Calculated properties

When monoclinic KMnF4 [P21/c] (evaluated at temperature T = 300 K) is calculated with r2SCAN+U, the phonon frequency below which 50% of the heat is carried for a grain size of 100 nm is 65 cm-1 and the phonon frequency below which 90% of the heat is carried for a grain size of 100 nm is 530 cm-1.

When orthorhombic Ru7IrO16 [Immm] is calculated with DFT-r2SCAN, the mean linear CTE at 300 K is 4.3 ppm/°C, the mean coefficient of linear thermal expansion from 300 to 1000 K is 5.7 ppm/°C, the direction-averaged linear thermal expansivity at 300 K from a full quasi-harmonic calculation is 4.3 ppm/°C, the average Gruneisen parameter at 300 K is 1.14, the (∂P/∂T)_V at 300 K is 3.3 MPa/K and the zero-point volume expansion is 0.68 % of volume.